DFT-r2SCAN run on Mn₂Cu₃Ca₄O₄S₄ (Ibam, orthorhombic) finished: maximum atomic magnetic moment μ_max = 3.55 μ_B, saturation magnetic polarisation Js = 0.00 T, absolute value of the spin polarization at EF = 0.00 %, magnetic energy difference ΔE = E_other − EFM (lowest-energy other order) = -5 meV per magnetic atom
the bands' velocities (r2SCAN, with PBEsol's spin-orbit correction) run on AlB2-type tantalum diboride (P6/mmm, hexagonal) finished: ωp (r2SCAN + SOC correction, if any) = 9.09 eV
DFT-r2SCAN run on SrGa₂O₄ (strontium gallate) (Pnma, orthorhombic) finished: lattice contribution to the thermal conductivity along a at 600 K (Boltzmann transport, r2SCAN functional) = 2.53 W/m·K, lattice contribution to the thermal conductivity along b at 600 K (Boltzmann transport, r2SCAN meta-GGA) = 3.85 W/m·K, c-axis κ_lat at 600 K from first-principles Boltzmann transport (r²SCAN) = 2.23 W/m·K, phonon mean free path at which the normalized cumulative κL reaches 0.5 (BTE with r2SCAN, T = 600 K) = 7.2 nm, mean κ_lat at 600 K with no phonon–isotope scattering (r2SCAN phonon BTE) = 2.88 W/m·K, four-phonon (4ph) share of scattering among the phonons responsible for heat transport at 600 K from the Peierls–Boltzmann equation in r2SCAN = 8.5 %
DFT-r2SCAN run on Zr₂Te₃ (P3̄1c, trigonal) finished: enthalpy of formation = -1.07 eV per atom
r2SCAN+rVV10 run on 1T-GeTe2 (P-3m1) finished: compression modulus = 27 GPa
r2SCAN with the gap of HSE06, with independent particles run on SnBaK₂Te₄ (I4̄2m, tetragonal) finished: maximum principal long-wavelength index of refraction = 2.53, Wemple–DiDomenico oscillator energy = 4.4 eV
rev-vdW-DF2 run on SrLiN (P4₂/mmc, tetragonal) finished: ρ = 3.35 g/cc, decomposition energy (negative if stable) = -22 meV/atom
DFT-r2SCAN run on EuF2 (Fm-3m) (remark: the magnetic order is undecided) finished: maximum atomic magnetic moment μ_max = 6.78 μ_B, saturation magnetic polarisation Js = 1.67 T, magnetic energy difference ΔE = E_other − EFM (lowest-energy other order) = 1 meV per magnetic atom